First-principles data

formula; symmetry; system; theory; remark; result
a-InGaZnO (In:Ga:Zn = 1:3:6); -; hydroxyl's O at interstitial H (charge +1); r2SCAN with a full core hole; "such values missed their lab check; a learned potential made the glass; some sites aren't minima in HSE06; some sites include a lasting rearrangement of the glass"; "onset energy E_onset of the O K absorption edge at 0.25 Mb (average of the 3 sites with a first coordination shell of 3 Zn, 1 eV broadening, calibrated against the measured ZnO peak) 533.74 eV; mean O K-edge centroid energy for 15 sites (528–548 eV window, 1 eV broadening, calibrated against the experimental ZnO peak) 539.48 eV; centre of gravity of the oxygen K-edge X-ray absorption from 528 to 548 eV, with 1 eV broadening and the energy scale set by the measured ZnO peak, smallest of 15 site values 539.03 eV; centre of gravity of the oxygen K-edge X-ray absorption from 528 to 548 eV, with 1 eV broadening and the energy scale set by the measured ZnO peak, largest of 15 site values 539.88 eV; dispersion (1 s.d.) of oxygen K-edge X-ray absorption centroids across 15 sites 0.26 eV; center of gravity of the O K-edge absorption between 528 and 548 eV, averaged over the 3 sites with 1 Ga and 1 Zn nearest neighbors (1 eV broadening, calibrated against the experimental ZnO peak) 539.55 eV"
gaseous Zn(NHMe)2; -; name: bis(methylamido)zinc; ωB97M-V without VV10//ωB97X-D3(BJ); -; μ 0.29 D
gaseous Ti(N(CH3)2)3Cp; -; -; ωB97X-D3(BJ); -; dipole moment μ 0.39 D
reaction (Cp)* → CHCHCHCHCH* on Rh(111) precovered with 9.9 O per nm²; -; A = 1.01 nm²; harmonic transition-state theory on RPBE//rev-vdW-DF2; "the layer rearranges into a higher form than its reference, and a lower one may exist; the search may have missed a lower arrangement of the layer"; "log10(kf/s⁻¹) at 200 °C -4.1; log10(kf/s⁻¹) at 300 °C -1.1; log10(kf/s⁻¹) at 400 °C 1.0; decadic logarithm of the backward rate coefficient in s⁻¹ at 300 °C 12.7"
epitaxial Co strained to the in-plane lattice of Al(111); -; 3 monolayers; r2SCAN+rVV10; -; "surface work function 4.23 eV; nearest-neighbour distance between first-layer atoms and substrate Al atoms 2.50 Å; top-layer spin magnetic moment per atom (Hirshfeld, absolute value) 2.06 μB; d-band center (εd) of the topmost layer relative to EF -1.93 eV"
amorphous oxide of Ga and Zn in the atomic ratio 2:1; -; "Ga atom (neighbours O at 1.81, 1.83, 1.86 and 1.96 Å; nearest metal Zn at 2.74 Å; 4.65 Å from the defect) at an O vacancy (charge +1; the missing O was bonded to 3 Ga; nearest metals Ga at 1.8 Å, Ga at 1.9 Å, Ga at 2.7 Å, Ga at 3.4 Å and Zn at 3.4 Å)"; r2SCAN; "not checked against measurements; a learned potential made the glass; this method's Ga and In couplings were 30 to 70% too small in two measured radicals; the isotropic part lacks core polarization; this form is never the stable one in HSE06"; "isotropic hyperfine parameter for ⁶⁹Ga 109 MHz; principal hyperfine parameter Aii(⁶⁹Ga), smallest by absolute value 106 MHz; principal ⁶⁹Ga hyperfine coupling constant of intermediate magnitude 106 MHz; ⁶⁹Ga HFC tensor principal value of greatest magnitude 116 MHz"
isolated neutral Co–Sb atom pair; -; vs. Ecm, classical scattering on the repulsive part of V(r), lowest state found; scalar-relativistic r2SCAN; not checked against measurements; "momentum transfer cross-section σmt at a collision energy of 100 eV 4.37 Å²; momentum transfer cross-section σmt at a collision energy of 300 eV 2.78 Å²; momentum transfer cross-section σmt at a collision energy of 1000 eV 1.49 Å²; momentum transfer cross-section σmt at a collision energy of 3000 eV 0.795 Å²"
bare W(100) surface; -; one impact of a neutral 8 eV He atom, normal incidence, impact parameters 0.55 Å to top-layer W and 1.49 Å to W at depth 1.5 Å, slab at 0 K, depth measured from the topmost host atom, positive inward; r2SCAN molecular dynamics; one trajectory, not a mean; "slab KE at t = 0.7 fs 0.00 eV; slab KE at t = 4 fs 0.00 eV; slab KE at t = 7.3 fs 0.00 eV; slab KE at t = 10.7 fs 0.00 eV; slab KE at t = 14.4 fs 0.14 eV; slab KE at t = 16.5 fs 0.37 eV"
methylated a-SiO2 (SiOCH model) with 2.8 Si-CH3 and 1.4 OH per nm²; -; reaction O-H* + APTES → O-Si(OEt)2(C3H8N)* + EtOH (APTES = (3-aminopropyl)triethoxysilane), 10 Pa gas pressure, 1.45 nm² cell; transition-state theory on rev-vdW-DF2//r2SCAN+rVV10; "this method missed its lab check on sticking probabilities; one patch of a glass that a learned potential made; the slab may have a lower form"; "Arrhenius parameter Ea for the rate constant from the adsorbed state at 250 °C 1.07 eV; decadic logarithm of the rate coefficient in s⁻¹ for reaction out of the adsorbed state at 250 °C 0.8; log10(k_rev/s⁻¹) at 250 °C 4.0; log10 of the reaction probability per surface collision at 250 °C -9.0"
Ag(111) with 0.9 Cl/nm² on the terrace; -; etch step *AgCl + *Cl → AgCl2(g) (the Ag is an adatom, and takes Cl from the terrace), cell area 1.15 nm²; r2SCAN+rVV10; "not checked against measurements; the open-shell product is less sure"; "energy of reaction with the products at infinite separation 3.81 eV; desorption energy (E_des) of the gas-phase product 3.81 eV; ΔE_des of the volatile product from its most stable adsorbed configuration located 3.94 eV"
Pt; Fm-3m, no. 225; freestanding [110]-oriented nanowire, 0.98 nm in diameter,, 14 atoms per period; PBEsol; this method missed its lab check on elements' work functions; Φ 5.59 eV
sinoite (Si2ON2); -; Ir_Si; DD-RSH-CAM; -; "r_min(Ir–O), charge state q = +2 1.78 Å; iridium displacement from the lattice site in the +2 charge state 0.16 Å; r_min(Ir–O), charge state q = +1 1.78 Å; iridium displacement from the lattice site in the +1 charge state 0.22 Å; r_min(Ir–O), charge state q = 0 1.87 Å; iridium displacement from the lattice site in the 0 charge state 0.28 Å"
monoclinic HfO2; P21/c, no. 14; C_Hf, charge q = 0, off-site relaxation of C, quasi-interstitial beside the vacant site; r2SCAN; -; off-center displacement of C 1.29 Å
1L MoS2, fluorine-for-sulfur substitution, 11.5 atoms/nm²; -; cell area 1.40 nm²; r2SCAN+rVV10; -; "initial mean Bader charge of surface Mo later bonded to 3 added F 1.33 e; mean Bader charge of surface Mo bonded to 3 added F, after modification 1.38 e; average backbond length to S before the modification for surface Mo bound to 3 of the added F (intact backbonds only) 2.403 Å; mean Mo–S back-bond length after modification, intact back bonds of surface Mo bonded to 3 added F 2.397 Å"
the gas-phase dissociation MoCp2Br⁻ → MoCpBr + Cp⁻; -; -; ωB97M-V//ωB97X-D3(BJ); not checked against measurements; 0 K dissociation energy 3.03 eV
CH3CCHCCH2* → CH2CCHCCH2* + H* on the Al-terminated RuAl(100) surface; -; -; r2SCAN+rVV10//rev-vdW-DF2; not checked against measurements; ΔE_rxn (species adsorbed separately) 0.82 eV